Simulation summary

Within PET-OMAD-S (machine-learned potential), Ta4VGe3 (I4/mcm) is found to have an elastic stiffness c44 of 78.78 GPa, a polycrystalline Poisson's ratio ν (Hill average) of 0.282, a speed of sound (longitudinal, polycrystalline) of 5.000 km/s, a speed of sound (shear waves, polycrystal) of 2.757 km/s and a θD from the mean sound velocity of 365.9 K.

Within PBEsol, Ni-site Si (Si_Ni) in Cu3Au-type Ni3In (1 out of 24) is found to have a mean dopant-site bond length (CN = 12) of 2.581 Å and a change in average atomic volume of 0.451 %.

Within r2SCAN, a neutral Rb-site vacancy (V_Rb) in ordered Rb0.5K0.5SbS2 (C2) (vs. pure elements, 32 atoms/cell) is found to have a formation enthalpy of 3.66 eV.

Within HSEsol, La3Rh2Ga3 (P-62m) is found to have a density of states within about 0.4 eV of the Fermi energy of 0.612 states/eV per atom.

The (001) surface of Ti2IrO5 (C2/m) (thickness t = 9.7 Å) was studied in vdW-DF2, where its EA equals 4.16 eV.

Within r2SCAN, Mg24CSe23 (R3) is found to have a cell parameter a of 14.57 Å and a c of 20.24 Å.

TiZn6 (R-3m) was studied in HSE06, where its density of states within about 0.2 eV of the Fermi energy equals 0.370 states/eV per atom.

The (100) surface of Ga2BN2P (Imm2) (thickness t = 9.6 Å) was studied in HISS, where its computed minimum vertical band gap equals 3.131 eV.

ordered AlAs0.6Sb0.4 (R3m) was studied in HSE06, where its cell parameter a equals 4.155 Å, its c equals 51.00 Å, its theoretical density equals 3.942 g/cm^3, its avg. NN distance rNN equals 2.502 Å and its closest atom–atom distance equals 2.464 Å.

The (010) surface of SrCuMnTe3 (P2_1/m) (thickness t = 4.1 Å) was studied in PBEsol+SOC, where its ionisation energy equals 4.87 eV.

Within BEEF-vdW, the (10-10) surface of HfAgZn (P-62m) (thickness t = 20.1 Å) is found to have a computed band gap Eg of 0.00 eV.

BaAlGa3O7 (P6_3) was studied in PBEsol, where its average high-frequency dielectric constant equals 3.696, its polarization-averaged long-wavelength refractive index equals 1.922 and its birefringence Δn (ne − no) equals 0.009.

Within r2SCAN, the (110) surface of ordered Sc0.5In0.25Al0.25N (P4/mmm) (thickness t = 4.4 Å) is found to have an E_surf of 1.09 J/m².

Within HSE06, a (0001) film of Ni2Sn3 (about 12 Å thick, with Ge for the outermost Sn) is found to have an E_vac − EF of 4.57 eV.

Fe2Pt5Ge (Pbam) was studied in HSE06, where its density of states within about 0.4 eV of the Fermi energy equals 0.212 states/eV per atom and its maximum site-projected spin moment equals 3.593 μB.

Within r2SCAN, GaS (Pnnm) is found to have a cell parameter a of 5.480 Å, a cell length b of 9.132 Å and a c of 3.653 Å.